crystal	space group	case	theory	remark	result
monoclinic HfO2	P21/c	Ti on Hf's site next to interstitial Li, charge 0, spin 1/2, about C1 symmetry, nucleus: Ti with 7 O at 2.02 to 2.41 Å and 1 Li at 2.31 Å, part of the defect and with the most spin	r2SCAN on HSE06 geometries	not checked against measurements	e²qQ/h of ⁴⁷Ti -50.2 MHz
anatase TiO2	I41/amd	Mg on Ti's site next to interstitial H, charge 0, spin 1/2, about Cs symmetry, nucleus: Ti with 6 O at 1.84 to 2.06 Å, 2.06 Å from the atom with the most spin, the higher in isotropic coupling's size of 2 such	r2SCAN on HSE06 geometries	this charge is never the stable one	e²qQ/h of ⁴⁷Ti 15.1 MHz; site spin magnetisation (Voronoi-cell integration) -0.025 electrons
4H-SiC	-	Ti_Si–S_C center, 4H polytype, charge +1, spin 1/2, on the quasi-cubic site of C and the quasi-cubic site of Si, about Cs symmetry, nucleus: Ti with 4 C at 1.97 to 2.40 Å, 1 S at 2.39 Å and 1 Si at 2.64 Å, part of the defect and with the most spin	hybrid DFT (HSE06)	not checked against measurements; not fully relaxed	e²qQ/h of ⁴⁷Ti 38.1 MHz; electric field gradient asymmetry parameter 0.69